Relaxed structures from a DFT study of an extra Cl atom in amorphous Ta50Si20N30

They can include metastable forms, forms that only their symmetry keeps from distorting, and reference structures, such as a clean host or a free molecule. Many lattices were held, and may come from another functional. Learned potentials proposed many of the starting structures, and made any amorphous part.

A cell of the glass with one added Cl atom (1 Cl, 33 N, 22 Si and 55 Ta atoms), relaxed in r2SCAN:
111
Lattice="11.2276 -0.3116 0.0634 -0.3154 11.6392 0.0627 0.0642 0.0625 11.3878" pbc="T T T"
Ta 8.277 5.588 0.137
Si 3.487 6.811 0.096
Ta 6.372 11 0.175
Ta 1.007 1.732 0.269
Si 3.442 2.673 0.266
Si 7.606 3.065 0.399
Si 9.021 1.045 0.48
Ta 10.538 7.201 0.635
N 0.239 0.008 1.264
Ta 10.132 3.455 1.318
Ta 5.431 8.082 1.297
Ta 4.256 0.472 1.446
N 7.174 9.395 1.504
N 9.762 5.431 1.571
Ta 9.187 10.236 1.647
Ta 1.87 7.92 1.826
Ta 5.394 3.016 1.907
N 0.48 2.636 2.075
Si 6.569 5.451 2.1
Si 1.442 5.199 2.334
Ta 4.003 5.566 2.43
Si 3.793 9.64 2.42
Ta 1.423 10.919 2.521
Ta 2.474 2.694 2.607
Ta 7.779 1.795 2.659
Ta 8.019 7.741 2.802
Ta 10.496 0.777 2.933
N 5.726 1.118 2.903
Si 10.824 8.652 2.952
Ta 6.259 10.743 2.973
N 6.983 3.918 3.109
N 8.557 -0.177 3.218
N 3.011 0.803 3.307
N 9.512 2.693 3.259
Ta 10.763 6.157 3.451
N 4.17 3.607 3.558
Si 5.677 6.992 3.829
Ta 0.125 3.585 4.027
Si 2.223 6.591 4.135
Ta 8.648 4.351 4.282
N 8.824 6.38 4.298
Ta 4.539 1.648 4.622
Si 4.447 10.196 4.74
Ta 1.387 0.961 4.808
Ta 5.788 4.401 4.815
Si 7.091 9.101 4.841
Si 0.822 10.014 4.895
N 10.529 0.608 5.178
Ta 2.77 4.226 5.161
Ta 8.536 0.027 5.298
Ta 9.68 8.172 5.284
Si 2.761 8.583 5.266
Si 7.124 2.202 5.52
N -0.156 7.043 5.595
N 10.091 3.629 5.724
Ta 7.431 6.628 5.909
N 3.018 1.171 6.067
N 4.547 3.292 6.128
Ta 0.365 5.255 6.402
Si 5.71 11.364 6.421
Cl 4.235 6.173 6.472
Ta 5.116 8.615 6.648
Ta 2.806 10.779 6.751
Ta 10.716 10.749 6.906
Ta 10.392 1.85 6.996
Ta 8.481 4.034 7.059
N 2.105 4.34 7.106
Ta 0.682 8.296 7.116
N 9.877 8.797 7.243
Ta 7.764 9.588 7.281
N 9.12 0.015 7.422
Si 1.662 1.255 7.353
Ta 4.479 1.567 7.448
N 8.893 6.019 7.416
N 6.674 7.739 7.704
Ta 5.655 4.068 7.815
Ta 7.524 1.415 7.962
N 1.204 6.536 8.086
N 10.62 3.843 8.171
Si 3.256 8.914 8.402
Ta 3.066 5.549 8.642
Ta 1.224 3.273 8.802
Ta 7.393 6.228 8.827
Si 1.332 10.205 8.834
Ta 5.109 10.82 8.93
N 5.241 5.738 8.957
Ta 10.467 5.791 9.015
Si 0.292 0.78 9.28
Ta 10.229 8.783 9.298
N 8.231 9.527 9.301
Si 3.719 3.244 9.384
Si 7.48 3.67 9.515
Ta 9.125 -0.165 9.566
Ta 5.111 7.744 9.586
N 7.037 0.381 9.704
Ta 2.919 0.741 9.73
Ta 9.805 2.728 9.893
N 9.093 6.988 9.988
Ta 1.58 7.676 9.958
Ta 5.63 1.911 10.324
N 0.293 6.206 10.727
N 5.781 9.361 10.68
N 4.667 -0.033 10.778
N 0.351 3.57 10.846
N 6.636 6.831 10.883
Ta 5.411 4.984 10.968
Ta 7.858 8.556 11.038
Ta 1.832 4.956 11.236
Ta 3.463 9.674 11.155
Ta 0.56 10.403 11.206
N 9.898 9.138 11.402

A cell of the glass after its guest was taken out (33 N, 22 Si and 55 Ta atoms), relaxed in r2SCAN:
110
Lattice="11.2276 -0.3116 0.0634 -0.3154 11.6392 0.0627 0.0642 0.0625 11.3878" pbc="T T T"
Ta 8.268 5.575 0.118
Si 3.513 6.818 0.11
Si 3.434 2.655 0.234
Ta 6.372 11.001 0.167
Ta 0.993 1.712 0.258
Si 7.609 3.048 0.363
Si 9.025 1.046 0.472
Ta 10.51 7.197 0.658
Ta 10.137 3.461 1.306
N -0.083 11.637 1.347
Ta 4.267 0.484 1.446
Ta 5.424 8.103 1.369
N 7.179 9.415 1.511
N 9.733 5.431 1.593
Ta 9.196 10.218 1.696
Ta 1.873 7.901 1.85
Ta 5.398 3.051 1.864
N 0.473 2.633 2.063
Si 6.549 5.49 2.103
Si 1.461 5.204 2.346
Ta 4.011 5.583 2.447
Si 3.771 9.65 2.446
Ta 1.427 10.919 2.549
Ta 7.773 1.791 2.628
Ta 2.472 2.701 2.573
Ta 7.987 7.739 2.835
Ta 10.499 0.789 2.944
N 5.721 1.15 2.89
Si 10.847 8.652 2.983
Ta 6.249 10.757 2.989
N 6.972 3.927 3.068
N 8.562 -0.173 3.215
N 9.499 2.701 3.241
N 3.015 0.823 3.289
N 4.175 3.617 3.529
Ta 10.791 6.158 3.472
Ta 0.108 3.608 4.012
Si 5.591 7 3.972
Ta 8.625 4.383 4.237
Si 2.288 6.627 4.159
N 8.847 6.413 4.322
Ta 4.533 1.702 4.606
Si 4.344 10.185 4.741
Ta 1.396 0.939 4.809
Ta 5.778 4.413 4.806
Si 7.149 9.139 4.851
Si 0.873 9.982 4.917
Ta 2.753 4.234 5.126
N 10.533 0.619 5.175
Ta 8.541 0.053 5.291
Ta 9.715 8.184 5.304
Si 7.105 2.211 5.493
N -0.125 7.046 5.6
N 10.074 3.651 5.694
Si 2.894 8.256 5.723
Ta 7.392 6.623 5.91
N 3.02 1.172 6.049
N 4.539 3.336 6.109
Ta 0.35 5.262 6.407
Si 5.679 11.362 6.383
Ta 5.209 8.679 6.672
Ta 2.775 10.759 6.742
Ta 10.721 10.755 6.909
Ta 10.406 1.856 6.984
Ta 8.491 4.035 7.026
N 2.159 4.464 7.047
Ta 0.676 8.281 7.17
N 9.889 8.802 7.267
Ta 7.838 9.581 7.286
N 9.128 0.021 7.408
Si 1.673 1.269 7.352
Ta 4.466 1.582 7.434
N 8.919 6.011 7.411
N 6.726 7.763 7.707
Ta 5.679 4.063 7.78
Ta 7.517 1.406 7.936
N 10.627 3.827 8.142
N 1.116 6.493 8.162
Si 3.213 8.717 8.232
Ta 3.038 5.621 8.628
Ta 1.236 3.287 8.801
N 5.193 5.785 8.754
Ta 7.384 6.203 8.806
Si 1.426 10.153 8.902
Ta 5.08 10.794 8.914
Ta 10.422 5.77 9.056
Si 0.314 0.72 9.262
Ta 10.232 8.825 9.341
N 8.221 9.559 9.326
Si 3.724 3.279 9.353
Si 7.474 3.66 9.487
Ta 5.096 7.747 9.544
Ta 9.128 -0.137 9.566
N 7.013 0.359 9.669
Ta 2.921 0.735 9.728
Ta 9.806 2.744 9.878
N 9.083 7.012 9.987
Ta 1.572 7.68 9.998
Ta 5.622 1.896 10.283
N 5.747 9.345 10.713
N 4.668 -0.038 10.775
N 0.365 3.558 10.823
N 0.304 6.216 10.762
N 6.627 6.784 10.807
Ta 5.385 4.959 10.884
Ta 7.816 8.537 11.047
Ta 1.865 4.942 11.209
Ta 3.472 9.673 11.174
Ta 0.56 10.377 11.246
N 9.871 9.127 11.433

A cell of the glass after its guest was taken out (33 N, 22 Si and 55 Ta atoms), relaxed in r2SCAN:
110
Lattice="11.2276 -0.3116 0.0634 -0.3154 11.6392 0.0627 0.0642 0.0625 11.3878" pbc="T T T"
Ta 8.282 5.607 0.095
Si 3.467 6.864 0.085
Ta 6.337 11.051 0.178
Ta 0.967 1.745 0.262
Si 3.405 2.696 0.254
Si 7.611 3.064 0.364
Si 9.006 1.044 0.49
Ta 10.511 7.223 0.635
Ta 10.117 3.493 1.317
Ta 5.445 8.113 1.279
Ta 4.225 0.483 1.45
N -0.076 11.636 1.364
N 7.166 9.457 1.503
N 9.75 5.464 1.575
Ta 9.219 10.167 1.749
Ta 5.413 3.002 1.863
Ta 1.895 7.884 1.907
Si 6.595 5.422 2.039
N 0.464 2.66 2.067
Ta 4.024 5.457 2.257
Si 1.509 5.27 2.451
Si 3.789 9.634 2.455
Ta 2.458 2.713 2.609
Ta 1.42 10.912 2.563
Ta 7.765 1.813 2.659
Ta 10.495 0.807 2.936
N 5.708 1.112 2.907
Ta 7.919 7.772 2.857
Si 10.879 8.636 3.01
Ta 6.26 10.773 2.994
N 6.981 3.919 3.064
N 8.564 -0.148 3.192
N 9.498 2.722 3.243
N 2.985 0.823 3.306
N 4.163 3.571 3.546
Ta 10.732 6.154 3.454
Si 5.584 6.916 3.711
Ta 0.097 3.646 3.988
Si 2.663 6.782 4.18
Ta 8.619 4.378 4.262
N 8.782 6.427 4.342
Ta 4.521 1.582 4.636
Si 4.345 10.17 4.727
Ta 1.358 0.936 4.82
Ta 5.734 4.339 4.789
Si 7.024 9.161 4.89
Si 0.877 9.976 4.937
N 10.511 0.629 5.185
Ta 2.853 4.329 5.207
Ta 8.532 0.03 5.275
Ta 9.663 8.189 5.303
Si 7.159 2.212 5.468
N -0.113 7.07 5.549
N 10.062 3.629 5.707
Ta 7.248 6.63 5.905
Si 4.443 6.29 6.001
N 2.98 1.125 6.069
N 4.532 3.24 6.12
Ta 0.28 5.279 6.375
Si 5.614 11.414 6.421
Ta 5.109 8.666 6.697
Ta 2.739 10.696 6.679
Ta 10.676 10.769 6.915
Ta 10.367 1.872 7.009
Ta 8.454 4.059 7.021
N 2.016 4.343 7.057
Ta 0.667 8.33 7.095
N 9.878 8.79 7.27
Ta 7.808 9.609 7.299
N 9.093 0.045 7.403
Si 1.638 1.244 7.369
N 8.881 6.046 7.387
Ta 4.377 1.608 7.497
N 6.686 7.826 7.749
Ta 5.585 4.159 7.762
Ta 7.463 1.415 7.921
N 1.089 6.538 8.075
N 10.56 3.852 8.163
Si 3.191 8.78 8.272
Ta 3.103 5.749 8.351
Ta 1.22 3.31 8.739
Ta 7.397 6.274 8.806
N 5.253 5.841 8.87
Si 1.385 10.202 8.861
Ta 10.423 5.779 9.042
Ta 5.044 10.85 8.963
Si 0.27 0.744 9.274
Ta 10.234 8.878 9.339
N 8.227 9.609 9.328
Si 3.646 3.434 9.402
Ta 9.071 -0.081 9.547
Si 7.43 3.702 9.472
Ta 5.105 7.8 9.576
N 6.963 0.434 9.698
Ta 2.894 0.76 9.758
Ta 9.77 2.776 9.898
Ta 1.556 7.697 9.95
N 9.114 7.066 9.977
Ta 5.564 1.975 10.275
N 0.316 6.228 10.71
N 5.774 9.401 10.686
N 4.638 -0.021 10.795
N 0.339 3.591 10.834
N 6.645 6.872 10.844
Ta 5.393 5.068 10.904
Ta 7.854 8.6 11.046
Ta 1.86 4.96 11.204
Ta 3.432 9.673 11.194
Ta 0.592 10.416 11.231
N 9.891 9.175 11.435

A cell of the glass with one added Cl atom (1 Cl, 33 N, 22 Si and 55 Ta atoms), relaxed in r2SCAN:
111
Lattice="11.2276 -0.3116 0.0634 -0.3154 11.6392 0.0627 0.0642 0.0625 11.3878" pbc="T T T"
Ta 8.287 5.689 0.111
Si 3.517 6.923 0.098
Ta 6.403 11.133 0.193
Ta 1.02 1.783 0.285
Si 3.439 2.752 0.26
Si 7.635 3.166 0.319
Si 9.074 1.113 0.424
Ta 10.566 7.279 0.62
N 0.252 0.071 1.274
Ta 10.231 3.603 1.257
Ta 5.443 8.237 1.317
Ta 4.292 0.584 1.495
N 9.764 5.552 1.538
N 7.22 9.535 1.53
Ta 9.279 10.245 1.782
Ta 5.407 3.138 1.887
Ta 1.897 7.951 1.861
Si 6.566 5.526 2.047
N 0.526 2.739 2.058
Si 1.375 5.314 2.197
Ta 3.961 5.632 2.349
Si 3.788 9.731 2.417
Ta 7.817 1.909 2.489
Ta 1.445 10.998 2.526
Ta 2.506 2.763 2.652
Ta 7.959 7.805 2.827
Ta 10.54 0.874 2.921
N 5.826 1.283 2.97
Si 10.938 8.694 2.99
Ta 6.264 10.851 3
N 7.025 3.999 3.073
N 8.535 0.03 3.175
N 9.522 2.801 3.177
N 3.054 0.831 3.342
N 4.154 3.749 3.504
Ta 10.748 6.22 3.497
Si 5.634 7.014 3.736
Ta 0.141 3.724 3.954
Si 2.158 6.528 4.214
Ta 8.683 4.458 4.289
N 8.771 6.48 4.35
Ta 4.597 1.167 4.655
Ta 5.748 4.455 4.715
Si 4.422 10.194 4.725
Ta 1.41 0.988 4.816
Si 7.066 9.149 4.865
Si 0.894 10.036 4.915
N 10.583 0.625 5.152
Ta 2.989 4.31 5.297
Ta 9.657 8.303 5.271
Ta 8.366 11.42 5.293
Cl 7.627 2.199 5.39
Si 2.789 8.449 5.477
N 10.114 3.686 5.698
N 11.033 6.803 5.665
Ta 7.251 6.665 5.932
N 4.851 3.161 6.033
N 2.983 1.312 6.101
Si 4.524 6.258 6.103
Ta 0.436 5.313 6.327
Si 5.673 11.326 6.516
Ta 5.129 8.696 6.695
Ta 2.824 10.826 6.711
Ta 10.719 10.795 6.902
Ta 10.479 1.925 6.99
Ta 8.581 4.136 7.116
N 2.109 4.295 7.127
Ta 0.624 8.349 7.127
N 9.143 0.153 7.341
N 9.848 8.846 7.271
Ta 7.805 9.599 7.33
Si 1.669 1.273 7.386
N 8.903 6.089 7.44
Ta 4.463 1.644 7.482
Ta 5.67 4.191 7.75
N 6.71 7.853 7.793
Ta 7.451 1.479 7.922
N 1.241 6.6 8.026
N 10.648 3.938 8.132
Ta 3.177 5.744 8.408
Si 3.257 8.948 8.398
Ta 1.273 3.329 8.763
Ta 7.415 6.274 8.838
Si 1.368 10.261 8.85
N 5.291 5.871 8.893
Ta 10.524 5.876 8.987
Ta 5.067 10.892 9.014
Si 0.298 0.77 9.3
Ta 10.239 8.89 9.342
N 8.264 9.656 9.348
Si 3.722 3.437 9.394
Ta 9.083 -0.018 9.477
Si 7.479 3.726 9.464
Ta 5.16 7.84 9.61
N 7.015 0.495 9.699
Ta 2.925 0.83 9.746
Ta 9.831 2.809 9.843
N 9.168 7.098 10.007
Ta 1.617 7.755 9.953
Ta 5.612 2.017 10.28
N 0.348 6.292 10.69
N 5.792 9.464 10.745
N 4.683 0.082 10.83
N 0.39 3.636 10.803
N 6.68 6.938 10.828
Ta 5.4 5.085 10.933
Ta 1.911 4.999 11.142
Ta 7.874 8.668 11.094
Ta 3.468 9.78 11.141
Ta 0.602 10.427 11.245
N 9.912 9.242 11.449

A cell of the glass with one added Cl atom (1 Cl, 33 N, 22 Si and 55 Ta atoms), relaxed in r2SCAN:
111
Lattice="11.1464 -0.1186 0.0235 -0.1181 11.4446 0.0255 0.0248 0.0276 11.6872" pbc="T T T"
Ta 9.298 7.115 0.151
Si -0.099 11.092 0.294
Ta 7.411 0.97 0.399
N 1.627 6.633 0.422
Si 7.167 3.52 0.556
Ta 2.463 0.274 0.676
Si 3.754 4.917 0.738
Ta 4.728 2.378 0.832
Ta 8.733 10.003 0.922
Si 5.036 11.21 0.947
N 9.834 5.267 0.966
Ta 6.001 8.873 1.088
N 2.479 9.332 1.062
Ta 9.699 3.1 1.25
Cl 7.158 6.595 1.344
Ta 3.485 7.44 1.406
Ta 1.956 3.332 1.715
Si 10.485 8.701 2.078
Ta 0.401 6.278 2.204
Si 9.101 0.781 2.438
Ta 5.718 4.883 2.374
N 7.483 9.19 2.467
Ta 0.552 1.161 2.593
N 4.842 8.43 2.677
Si 3.923 0.793 2.877
Ta 8.806 5.552 2.92
Ta 1.713 9.244 2.877
N 2.264 11.388 2.949
Ta 7.245 2.697 3.099
Ta 6.774 10.989 3.112
N 9.163 3.553 3.234
N 2.157 7.271 3.165
Ta 2.985 5.336 3.332
Si -0.012 3.899 3.375
Si 4.302 3.005 3.495
Si 5.04 7.039 3.842
Si 10.055 7.487 4.008
N 4.851 11.315 3.959
Ta 9.872 10.238 4.097
Ta 7.614 8.297 4.466
Si 6.769 5.45 4.685
Ta 1.971 3.03 4.835
N 7.861 10.294 4.831
N 2.591 9.419 4.852
Ta 4.615 9.535 4.913
Ta 1.427 11.347 4.943
Si 10.658 1.421 5.058
Ta 8.992 3.644 5.298
Ta 0.232 5.72 5.285
Ta 2.828 7.221 5.345
N 2.384 5.1 5.422
Ta 8.123 0.802 5.543
N -0.008 9.967 5.633
Ta 4.86 1.149 5.668
Si 6.569 2.996 5.736
Ta 4.494 4.622 5.717
Si 8.786 6.147 5.657
N 2.721 1.302 5.773
Ta 5.701 7.332 6.369
N 0.986 7.395 6.37
Ta 10.182 8.098 6.515
N 6.286 11.371 6.479
Si 0.028 3.47 6.567
Ta 1.708 9.361 6.791
Ta 7.673 9.807 7.037
Ta 10.334 11.049 7.196
Si 9.227 2.157 7.494
Ta 2.085 4.657 7.534
Ta 7.048 4.848 7.491
Ta 2.355 0.883 7.707
Si 7.915 7.301 7.683
Ta 4.925 10.331 7.714
N 4.535 0.986 7.948
Si 3.646 7.815 7.862
Ta 9.796 5.219 7.979
Ta 6.776 1.312 8.062
N 2.765 10.395 8.103
Ta 4.535 3.076 8.193
Si 4.637 5.683 8.194
N 0.066 9.212 8.194
N 2.404 2.796 8.583
Ta 1.034 7.197 8.58
N 0.463 0.635 8.731
N 6.549 3.304 8.843
N 8.923 10.458 8.766
Ta 0.235 2.764 8.987
Ta 9.484 8.467 9.347
Ta 5.726 7.852 9.427
N 1.757 5.383 9.567
N 10.171 4.222 9.737
Ta 1.224 10.385 9.668
Si 7.827 6.105 9.818
N 5.236 9.933 9.76
Ta 8.375 3.135 9.889
Ta 9.841 0.582 10.047
N 7.546 1.08 10.01
Ta 7.251 10.387 10.009
N 2.1 8.458 10.055
Ta 4.89 0.638 10.178
Ta 5.642 4.537 10.33
N 2.927 0.028 10.357
N 4.521 2.675 10.436
N 10.825 7.102 10.379
Ta 2.646 3.668 10.469
Ta 3.244 6.692 10.463
N 8.056 8.79 11.095
Ta 3.678 9.497 11.05
Ta 0.28 5.162 11.162
N 4.908 7.772 11.427
Si 0.564 2.206 11.57
Ta 0.729 8.467 11.697

A cell of the glass after its guest was taken out (33 N, 22 Si and 55 Ta atoms), relaxed in r2SCAN:
110
Lattice="11.1464 -0.1186 0.0235 -0.1181 11.4446 0.0255 0.0248 0.0276 11.6872" pbc="T T T"
Ta 0.801 8.469 0.069
Ta 9.333 7.133 0.194
Si 11.003 10.979 0.32
Ta 7.459 1.085 0.43
N 1.717 6.666 0.46
Si 7.195 3.723 0.608
Ta 2.435 0.242 0.699
Ta 4.785 2.449 0.842
Si 3.772 4.93 0.766
N 9.857 5.271 0.931
Ta 6.689 7.628 1.043
N 2.575 9.343 1.019
Ta 8.645 9.992 0.953
Si 5.117 11.252 0.961
Ta 9.735 3.151 1.292
Ta 3.599 7.413 1.48
Ta 1.996 3.326 1.713
Si 10.556 8.763 2.107
Ta 0.385 6.218 2.21
N 7.178 9.111 2.261
Ta 5.804 5.209 2.383
Si 9.098 0.762 2.481
Ta 0.568 1.189 2.591
Ta 8.526 5.532 2.621
Si 3.911 0.899 2.85
Ta 1.931 9.191 2.914
N 2.279 11.405 2.932
N 4.288 8.706 2.981
Ta 6.693 10.965 3.013
Ta 7.191 2.645 3.071
N 9.009 3.589 3.172
N 2.103 7.193 3.199
Ta 2.996 5.324 3.344
Si 4.434 3.114 3.465
Si 0.061 3.812 3.473
Si 5.004 7.189 3.813
N 4.961 0.004 3.945
Si 9.94 7.383 3.902
Ta 9.793 10.175 4.129
Ta 7.496 8.23 4.225
Si 6.762 5.481 4.762
Ta 4.622 9.597 4.81
N 7.739 10.215 4.76
Ta 2.159 3.013 4.868
N 2.572 9.438 4.945
Ta 1.363 11.317 4.901
Si 10.626 1.436 4.996
Ta 9.02 3.647 5.23
Ta 0.256 5.668 5.3
Ta 2.78 7.259 5.391
Ta 8.094 0.757 5.47
N 2.389 5.127 5.455
N -0.046 9.941 5.626
N 2.726 1.219 5.729
Ta 4.862 1.183 5.695
Si 6.59 3.005 5.715
Ta 4.496 4.668 5.748
Si 8.793 6.126 5.651
N 0.956 7.407 6.364
Ta 5.647 7.375 6.374
Si 0.06 3.398 6.523
Ta 10.154 8.073 6.471
N 6.285 11.378 6.483
Ta 1.651 9.389 6.834
Ta 7.623 9.752 6.968
Ta 10.29 11.036 7.18
Si 9.195 2.176 7.463
Ta 7.074 4.808 7.5
Ta 2.073 4.65 7.556
Ta 2.327 0.914 7.667
Si 7.895 7.258 7.706
Ta 4.944 10.355 7.752
N 4.52 1.003 7.948
Si 3.627 7.846 7.877
Ta 9.803 5.17 7.962
Ta 6.778 1.325 8.068
N 2.749 10.443 8.091
Ta 4.523 3.081 8.206
Si 4.639 5.697 8.2
N 0.036 9.208 8.208
N 2.394 2.789 8.605
Ta 1.038 7.221 8.586
N 0.45 0.641 8.708
N 8.886 10.425 8.726
N 6.519 3.315 8.874
Ta 0.223 2.782 8.991
Ta 9.487 8.436 9.33
Ta 5.719 7.85 9.466
N 1.762 5.402 9.57
Ta 1.234 10.43 9.695
N 10.182 4.233 9.763
N 5.279 9.937 9.782
Ta 8.358 3.16 9.884
Si 7.818 6.109 9.922
Ta 9.834 0.578 10.012
N 7.5 1.088 10.025
Ta 7.296 10.379 10.016
N 2.115 8.505 10.057
Ta 4.953 0.633 10.231
N 4.517 2.683 10.438
Ta 5.625 4.569 10.4
N 10.869 7.178 10.401
N 2.877 11.399 10.438
Ta 2.655 3.679 10.474
Ta 3.246 6.703 10.451
Ta 3.713 9.438 11.009
Ta 0.311 5.226 11.144
N 8.11 8.758 11.074
Si 0.592 2.202 11.575
N 5.033 7.891 11.552

A cell of the glass after its guest was taken out (33 N, 22 Si and 55 Ta atoms), relaxed in r2SCAN:
110
Lattice="11.1464 -0.1186 0.0235 -0.1181 11.4446 0.0255 0.0248 0.0276 11.6872" pbc="T T T"
Ta 9.365 7.152 0.144
Si 10.99 10.934 0.311
Ta 7.436 1.09 0.37
N 1.759 6.726 0.487
Si 7.132 3.734 0.562
Ta 2.43 0.126 0.714
Ta 4.768 2.445 0.842
Si 3.728 4.9 0.8
Ta 9.72 3.105 0.937
Ta 6.688 7.553 0.947
Ta 8.626 9.973 0.909
Si 5.113 11.248 0.925
N 9.961 5.308 0.956
N 2.53 9.321 1.032
Ta 3.618 7.394 1.509
Ta 1.898 3.317 1.679
Si 10.538 8.765 2.136
N 7.101 9.106 2.136
Ta 0.387 6.359 2.223
Si 9.095 0.77 2.388
Ta 5.787 5.149 2.402
Ta 0.552 1.102 2.526
Ta 8.545 5.531 2.538
Si 3.984 0.81 2.84
Ta 1.928 9.137 2.937
Ta 6.704 10.988 2.95
Ta 7.286 2.704 3.011
N 9.204 3.555 2.959
N 4.281 8.645 2.992
N 2.298 11.416 2.95
Si 11.072 3.833 3.203
N 2.112 7.152 3.298
Ta 2.932 5.241 3.375
Si 4.386 3.042 3.46
Si 4.976 7.087 3.853
Si 9.796 7.381 3.948
N 4.885 11.38 3.975
Ta 7.402 8.267 4.062
Ta 9.809 10.22 4.124
N 7.738 10.221 4.68
Si 7.01 5.547 4.763
Ta 4.649 9.546 4.811
Ta 1.622 3.006 4.928
N 2.615 9.389 4.939
Ta 1.402 11.316 4.881
Si 10.608 1.317 4.988
Ta 9.183 3.594 5.065
Ta 0.248 5.811 5.099
Ta 8.099 0.755 5.399
N 2.352 5.036 5.429
Ta 2.854 7.167 5.514
Ta 4.878 1.232 5.646
Ta 4.563 4.624 5.64
N -0.017 9.894 5.595
N 2.69 1.341 5.65
Si 6.708 3.028 5.702
N 6.431 -0.048 6.423
Ta 5.774 7.346 6.361
N 0.958 7.363 6.394
Si 9.208 5.7 6.49
Ta 10.187 8.062 6.526
Ta 1.704 9.392 6.81
Si 10.849 3.894 6.943
Ta 7.654 9.74 6.899
Ta 10.33 11.026 7.138
Si 9.242 2.148 7.388
Ta 2.102 4.652 7.504
Ta 7.037 4.816 7.534
Ta 2.325 0.947 7.6
Ta 4.945 10.395 7.721
Si 3.71 7.899 7.835
N 4.519 1.034 7.87
Si 7.886 7.323 7.906
Ta 6.781 1.377 8.003
Si 4.644 5.71 8.13
N 2.761 10.486 8.078
Ta 4.481 3.105 8.154
N 0.108 9.276 8.173
N 2.362 2.807 8.554
Ta 1.163 7.277 8.59
N 8.845 10.527 8.613
N 0.454 0.667 8.681
N 6.446 3.31 8.886
Ta 9.721 5.703 9.01
Ta 0.202 2.773 9.059
Ta 9.606 8.667 9.367
N 1.791 5.409 9.519
Ta 5.663 7.861 9.484
Ta 1.266 10.452 9.652
N 5.275 9.937 9.77
Ta 8.299 3.088 9.886
Ta 9.829 0.544 9.995
N 7.481 1.062 9.957
Ta 7.29 10.374 9.962
N 2.13 8.506 10.063
Ta 4.959 0.621 10.179
Si 7.552 6.047 10.232
N 10.142 3.988 10.257
N 10.855 7.013 10.267
N 4.451 2.615 10.442
Ta 5.513 4.533 10.384
N 2.896 11.423 10.429
Ta 2.661 3.671 10.451
Ta 3.255 6.689 10.472
N 8.134 8.77 11.017
Ta 3.698 9.456 11.018
Ta 0.436 5.284 11.227
N 4.971 7.866 11.547
Si 0.69 2.033 11.554
Ta 0.789 8.521 11.706

A cell of the glass with one added Cl atom (1 Cl, 33 N, 22 Si and 55 Ta atoms), relaxed in r2SCAN:
111
Lattice="11.1464 -0.1186 0.0235 -0.1181 11.4446 0.0255 0.0248 0.0276 11.6872" pbc="T T T"
Ta 6.292 6.738 0.084
Ta 0.679 8.524 0.067
Ta 9.21 7.103 0.301
Ta 7.423 0.99 0.384
N 1.625 6.686 0.441
Si 11.009 11.068 0.362
Si 7.244 3.527 0.494
Ta 2.417 0.259 0.713
Si 3.828 4.972 0.679
Ta 8.739 10.07 0.793
Ta 4.747 2.485 0.873
N 9.948 5.255 1.036
Si 5.043 11.302 1.006
N 2.543 9.406 1.104
Ta 9.737 3.122 1.255
Ta 3.37 7.464 1.341
N 7.575 6.377 1.558
Ta 2.023 3.391 1.794
Si 10.453 8.779 2.122
Ta 5.979 5.036 2.188
Cl 7.055 8.961 2.23
Ta 0.478 6.322 2.251
Si 9.108 0.752 2.438
Ta 0.558 1.25 2.598
N 4.841 6.763 2.62
Si 3.804 1.013 2.889
Ta 8.816 5.564 2.899
Ta 1.71 9.336 2.92
N 2.35 0.009 2.956
Ta 7.317 2.692 3.037
Ta 6.553 11.175 3.1
N 9.203 3.564 3.226
N 2.203 7.379 3.2
Ta 3.183 5.498 3.336
Si 4.511 3.198 3.52
Si -0.013 3.848 3.465
N 4.853 0.094 3.976
Si 10.048 7.511 4.015
Si 5.135 7.622 4.06
Ta 9.792 10.251 4.178
Ta 7.6 8.25 4.649
Si 6.759 5.55 4.736
N 7.747 10.32 4.743
Ta 2.145 3.139 4.859
N 2.566 9.566 4.93
Si 10.623 1.48 5.044
Ta 1.398 11.428 4.984
Ta 4.601 9.793 5.099
Ta 9.013 3.658 5.297
Ta 0.301 5.769 5.297
N 2.427 5.241 5.41
Ta 2.863 7.389 5.391
Ta 8.078 0.818 5.499
Si 6.581 3.061 5.626
Ta 4.815 1.297 5.719
Si 8.855 6.138 5.656
N -0.025 10.029 5.66
N 2.688 1.403 5.809
Ta 4.511 4.684 5.8
N 0.972 7.462 6.396
N 6.182 11.373 6.42
Si 0.08 3.484 6.531
Ta 5.648 7.394 6.522
Ta 10.163 8.136 6.519
Ta 1.655 9.437 6.851
Ta 7.623 9.846 7.007
Ta 10.289 11.101 7.194
Si 9.223 2.191 7.486
Ta 7.051 4.837 7.466
Ta 2.08 4.76 7.565
Ta 2.328 0.948 7.739
Si 7.92 7.321 7.655
Ta 4.846 10.415 7.789
Si 3.548 7.845 7.905
N 4.516 1.045 7.985
Ta 6.754 1.3 8.022
Ta 9.791 5.177 7.957
Ta 4.496 3.111 8.206
Si 4.629 5.71 8.237
N 0.037 9.26 8.236
N 2.717 10.459 8.17
N 2.383 2.868 8.593
Ta 0.999 7.272 8.638
N 0.438 0.696 8.748
N 6.546 3.291 8.77
N 8.904 10.475 8.751
Ta 0.233 2.835 9.011
Ta 5.715 8.008 9.311
Ta 9.483 8.469 9.363
N 1.726 5.417 9.585
Ta 1.186 10.469 9.731
N 10.17 4.273 9.785
Si 7.848 6.108 9.802
N 5.242 10.001 9.813
Ta 8.36 3.133 9.859
Ta 9.817 0.598 10.022
N 7.407 1.072 10.003
Ta 7.287 10.376 9.999
N 2.052 8.523 10.107
Ta 4.948 0.672 10.272
Ta 5.654 4.532 10.334
N 2.938 0.091 10.399
Ta 3.25 6.711 10.386
N 4.503 2.679 10.465
Ta 2.655 3.706 10.494
N 10.777 7.176 10.501
Ta 3.614 9.552 11.007
N 8.072 8.732 11.06
Ta 0.314 5.178 11.203
N 4.834 8.016 11.511
Si 0.619 2.296 11.595
